DFT results

Crystal, Symmetry, System, Method, Remark, Result
(111) In₂La₆N surface, Fm3̄m, 11.6 Å film, r2SCAN, -, mean distance to the nearest neighbour 2.743 Å; distance between the film's outermost nuclei 8.933 Å; shortest distance between two atoms 2.500 Å
(110) Al₂NbNi surface, P4/mmm, 6.0 Å film, r²SCAN+rVV10, -, density of states within about 0.2 eV of the Fermi level 0.644 states/eV per atom
cubic antiperovskite Ca₃GeO, Pm3̄m, "substitutional Ti on the Ca site (TiCa), 1 in 24", r²SCAN+D3(BJ)-ATM, doubtful, substitution energy 1.97 eV
(001) AuInTe₂ surface, I4̄2m, 13.8 Å film, HSEsol, doubtful: it includes the strain energy of another functional's geometry, surface energy 0.07 J/m²
AlAs₂Ga, P3̄m1, "substitutional Si on the Ga site (SiGa), 1 in 9", r²SCAN+SOC, doubtful: it includes the strain energy of another functional's geometry, substitution energy 0.57 eV
Y4SeS3, Cmmm, -, r2SCAN, -, lattice constant a 7.919 Å; lattice constant b 11.18 Å; lattice constant c 3.948 Å; density 5.043 g/cm³; mean distance to the nearest neighbour 2.740 Å; mean distance from Se to its 6 nearest neighbours 2.908 Å
(100) CoCuNi₂ surface, I4/mmm, 3.5 Å film, PBEsol, -, net magnetic moment 0.77 μB per atom
(101̄1) FeMn₃ surface, P6₃/mmc, 11.5 Å film, MS1, -, work function 4.49 eV